Calculated properties

1. monoclinic HfO2(-111) hydroxylated to 2.3 bridged and 2.3 terminal OH groups/nm², I atom (in HfI3; bonded to Hf, and to Hf of the surface; one of 2 alike) of reacted HfI4 (split into HfI3 (on Hf and O) and I (on Hf)), coverage 0.76 per nm²: r2SCAN on r2SCAN+rVV10 geometries (remark: other products may be lower) ground-state Bader charge of I -0.56 e, Q_Bader of I (final state, incl. core-hole charge) 0.10 e, Bader electron gain ΔN of the adsorbate in response to core ionization (overestimates the transferred charge) 0.21
2. β-Si3N4 in P63/m, Cr migration by the interstitial mechanism, path: the lowest for long-range travel along one line, charge +2: DFT (r2SCAN) (remark: the supercell may bias an open shell's anisotropy; not checked against measurements) diffusion barrier at -1.5% volume change under isotropic (hydrostatic) strain 0.341 eV, diffusion barrier at +1.5% volume change under isotropic (hydrostatic) strain 0.317 eV, migration energy at -2% biaxial strain in the (001) plane 0.393 eV, migration energy at +2% biaxial strain in the (001) plane 0.261 eV, migration energy at -1% strain under uniaxial stress along [100], most favorable orientation 0.357 eV, migration energy at +1% strain under uniaxial stress along [100], most favorable orientation 0.346 eV
3. Co(NO) adsorbed on Co-precovered (2.7 nm⁻²) Si-terminated CoSi2(111), 1.12 nm² cell: rev-vdW-DF2 (remark: the program warned about an electronic state) sum of net atomic Bader charges over the adsorbate -0.18 e, work function change upon adsorption, ΔΦ 0.01 eV, highest harmonic wavenumber of the adsorbate 1814 cm-1
4. a 4-layer stack of WSi2N4 in AbBcBbA BcCaCcB CaAbAaC AbBcBbA stacking, sites lettered from the bottom, anions in capitals: DFT (LDA) (remark: not checked against measurements) site-averaged electrostatic potential difference φ_2 − φ_1 (layers indexed bottom to top) 140.7 mV, site-averaged electrostatic potential difference φ_3 − φ_2 (layers indexed bottom to top) 140.7 mV, site-averaged electrostatic potential difference φ_4 − φ_3 (layers indexed bottom to top) 136.0 mV
5. unsupported 5-cation-layer Hf0.5Zr0.5O2 (010) slab cleaved from the antipolar Pbca phase, indexed on a 10.0 × 5.2 × 5.1 Å cell, Hf and Zr in alternate planes, bare: r2SCAN+rVV10 (remark: not checked against measurements) interlayer spacing between cation layers 1 and 2 (numbered from the surface with the higher vacuum level) 2.521 Å, interlayer spacing between cation layers 2 and 3 (numbered from the surface with the higher vacuum level) 2.628 Å, interlayer spacing between cation layers 3 and 4 (numbered from the surface with the higher vacuum level) 2.646 Å, interlayer spacing between cation layers 4 and 5 (numbered from the surface with the higher vacuum level) 2.549 Å
6. bare (100) face of TiN, reaction Ru(PhEt)(Et-chd) → Ru(PhEt)* + Et-chd* (Ru(PhEt)(Et-chd) = (1-ethyl-1,4-cyclohexadiene)(ethylbenzene)ruthenium) at a full inhibitor layer of acetylacetone (enol) (bound by Hacac → C5H7O2* + ½ H2; 3.4 per nm²), 1.78 nm² cell: rev-vdW-DF2//r2SCAN+rVV10 (remark: not checked against measurements; a surface atom is drawn up, over an unknown barrier; from a constrained structure, not a true saddle; its electronic state is in doubt) transition-state energy relative to the separated reactants 6.53 eV, reaction barrier from the adsorbed state 7.12 eV, change in transition-state energy due to the inhibitor (inhibited − uninhibited, most favorable site on each) 6.14 eV
7. gaseous CdCl2⁺, doublet, cation of: cadmium dichloride: ωB97X-D3(BJ) net Hirshfeld charge on the Cd atom 0.81 e, lowest Hirshfeld partial charge on any Cl atom -0.15 e, most positive Hirshfeld charge on a single Cl atom 0.35 e, unpaired spin population on cadmium from Hirshfeld analysis 0.02, lowest integrated spin density on a single Cl atom (Hirshfeld partitioning) 0.01, highest Cl Hirshfeld spin population 0.97
8. the gas-phase dissociation RuH(PF3)⁺ → RuH + PF3⁺: ωB97M-V//ωB97X-D3(BJ) (remark: not checked against measurements) ΔE_diss(0 K) 5.57 eV
9. SiO2 in non-crystalline form, one triplet O2 molecule, at one cell's bottleneck, in a ring of 9 Si and 9 O atoms, centred 2.66 Å from the nearest atom of the undisturbed glass, closest contact O to O 2.73 Å: PBE0-D3(BJ) on r2SCAN+rVV10 geometries (remark: not checked against measurements; a learned potential made the glass; the search can miss sites where the gas takes an electron or reacts) Ea for permeation (highest transition state on the easiest route through the glass vs. the free gas) 0.01 eV, diffusion activation energy ED (maximum along the most favourable pathway through the glass, measured from the most stable site) 0.19 eV
10. CH2CHCHCH2O adsorbed on Ru(10-15): r2SCAN+rVV10//rev-vdW-DF2 (remark: the same calculation in rev-vdW-DF2 missed its lab check) ΔEf (vs. CH4(g), H2O(g), H2(g)) 2.29 eV
11. cubic Cu in Fm-3m, Cu-site W impurity at the 60° dislocation (b = 1/2⟨110⟩), Burgers vector 1/2⟨110⟩, line along ⟨110⟩, glide plane (111), one defect per 7.6 Å of line: RPBE on PBEsol geometries (remark: the same calculation in r2SCAN missed its lab check) dislocation binding energy Eb (Eb > 0 means attraction) 0.07 eV
12. gas-phase dissociation Ru(chd)(CO) → Ru(chd) + CO, chd: 1,3-cyclohexadiene: PBE0-D3(BJ)//ωB97X-D3(BJ) (remark: not checked against measurements) bond dissociation energy (BDE) at 0 K 2.47 eV